Calculated properties

rev-vdW-DF2 run on bare Au(111) surface, ordered monolayer of the carboxylic acid C12H25NO2 (R-COOH → RCOO* + ½ H2, R = 11-aminoundecyl), 4.58 molecules per nm², 1 per cell (remark: this kind of calculation missed its lab check; such tilts were far too large; without the herringbone reconstruction) finished: tilt of the tails from the surface normal = 38 degrees
rev-vdW-DF2 run on H-terminated Ge(111) (one H per surface Ge atom), ordered monolayer of the alkene C10H20 (Ge-H* + R-CH=CH2 → Ge-CH2CH2R*, R = octyl), 3.61 molecules per nm², 1 per cell (remark: this kind of calculation missed its lab check; such tilts were far too large) finished: tilt of the tails from the surface normal = 52 degrees